Calculated properties

HISS predicts that defect complex of an oxygen vacancy and an added nitrogen atom near the a-SiO2/a-InGaZnO4 heterointerface (3.1 Å deep in a-InGaZnO4, measured from interface 2) (remark: one site in one model; a metastable level in HSE06; includes a wider rearrangement of the stack; the same calculation in HSE06 missed its lab check) has an E(+3/+2) − E_V, with E_V of amorphous InGaZnO4 of 1.99 eV.